Crystal	Symmetry	Functional	Result
NaSn2As2	R-3m	r2SCAN, from the Fermi surface	mean plasma frequency 2.66 eV
B2 AlIr	-	phonons alone in PBEsol, at 300 K, with spin-orbit coupling	phonon-limited resistivity at 300 K, with spin-orbit coupling 4.66 μΩ cm; mean free path of electrons at 300 K, with spin-orbit coupling 86.4 nm
C₂NTh₃	#164	PBEsol	density 11.19 g/cm³; states at Fermi level 0.43 per eV per atom
Ga₁₁P₉SSe₂	#24	HSE06	computed band gap 2.37 eV
zinc-blende beryllium sulfide	#216	PBEsol, at 300 K with vibrations	volume at 300 K with vibrations by PBEsol 14.33 Å³ per atom
Ni₂RbSe₃	#166	derived from perturbation theory for the dielectric response (r2SCAN)	largest principal refractive index 4.06; mean Born charge of Ni 0.30 e
SbAsTe3	P-3m1	rev-vdW-DF2	density 6.22 g/cm³
KAuPo	Pmma	r2SCAN+rVV10	volume 34.5 Å³/atom